DFT results

Formula	Case	Method	Remark	Result
gas-phase reaction SnCl3(NEtMe) → SnCl3 + NEtMe	-	a collision-limit estimate on CCSD(T)//PBE0-D3(BJ)	not checked against measurements	log₁₀ of the upper-bound high-pressure-limit rate coefficient in s⁻¹ at 200 °C -8.6; log₁₀ of the upper-bound high-pressure-limit rate coefficient in s⁻¹ at 300 °C -3.6; log₁₀ of the upper-bound high-pressure-limit rate coefficient in s⁻¹ at 400 °C -0.2
pristine Co(0001)	reaction Ru(EtCp)(NC4H4) → Ru(EtCp)* + NC4H4* (Ru(EtCp)(NC4H4) = (ethylcyclopentadienyl)(pyrrolyl)ruthenium), 0.84 nm² cell	rev-vdW-DF2//r2SCAN+rVV10	not checked against measurements	energy of the adsorbed products relative to the separated reactants -1.86 eV
an adlayer of atomic B on Ru(10-15)	1.35 nm² cell	RPBE//rev-vdW-DF2	-	ΔE_f per adsorbate at 0.7 nm^-2 vs. BH3(g) and H2(g), mean -1.60 eV; ΔE_f per adsorbate at 3.0 nm^-2 vs. BH3(g) and H2(g), mean -1.40 eV
sinoite (Si2N2O)	defect pair of an O-on-N antisite defect and a H interstitial defect, charge 0, C1 symmetry, local vibrational mode: the 2nd highest of 2, a bend or wag of H across its bond to Si, in a phonon gap	DFT (r2SCAN)	its lab check passed, but had no case like this	harmonic wavenumber 829 cm-1
amorphous Al2O3 with 7.2 OH/nm²	reaction O-H* + AlMe2(OiPr) → O-AlMe2* + iPrOH (AlMe2(OiPr) = isopropoxodimethylaluminium) at a full inhibitor layer of (dimethylamino)trimethylsilane (bound by SiMe3(NMe2) + H* → SiC3H9* + C2H7N; 2.7 per nm²), 1.11 nm² cell	r2SCAN+rVV10	not checked against measurements; one patch of a glass that a learned potential made; the slab has a lower form; the top may be a constrained point on the way into the layer	transition-state energy relative to the separated reactants -0.36 eV; ΔE‡ shift of the TS level by the inhibitor (inhibited − uninhibited, best site on each) 2.05 eV
amorphous In-Ga-Zn-O (In:Ga:Zn = 2:1:2)	H atom (neighbours Ga at 1.66 Å (which has 3 O), Zn at 1.72 Å (3 O); nearest O at 2.72 and 2.77 Å) at an O vacancy holding one H (charge +1; as H on metal; the missing O was bonded to 1 In, 1 Ga and 1 Zn; nearest metals Ga at 1.6 Å, Zn at 2.0 Å, In at 2.4 Å, Zn at 3.5 Å and Zn at 3.7 Å)	LAK on r2SCAN geometries	such values missed their lab check, which had only other elements; a learned potential made the glass	nuclear quadrupole coupling constant C_Q of ²H 0.071 MHz; quadrupole asymmetry parameter η 0.31
MgAl2O4 spinel	As interstitial defect	hybrid DFT (HSE06)	a lower state may be missing; the guest may have taken a host atom's site; this method missed its lab check	lowest stable charge state q -3 e
the gas-phase oxidative addition MoBr4 + Si2H6 → Mo(SiH3)2Br4	-	ωB97X-D3(BJ)	-	product Si-Si distance (bond broken in the reaction) 2.93 Å; Mayer bond order of the broken Si–Si bond in the product 0.10; new Mo–Si bond length in the product 2.55 Å; Mayer bond order of the new Mo-Si bond in the product 0.81; Hirshfeld charge on Mo in the product 0.43 e